* gaseous SiF3(Me-amd), name: (N,N'-dimethylacetamidinato)trifluorosilane: G0W0@ωB97X-D3(BJ)//ωB97X-D3(BJ) binding energy of occupied level 19 counted down from the HOMO, degenerate levels counted once 18.0 eV, binding energy of occupied level 20 counted down from the HOMO, degenerate levels counted once 19.4 eV